DFT results

| Formula | Symmetry | System | Theory | Remark | Density of electronic states g(E) within roughly 0.4 eV on either side of the Fermi level [states/eV per atom] |
|---|---|---|---|---|---|
| La2BiO2 | I4/mmm | Sb substituting for Bi, 1 in 5 | PBEsol | - | 0.165 |
| InAlNSb | R3m | - | PBEsol | doubtful | 0.257 |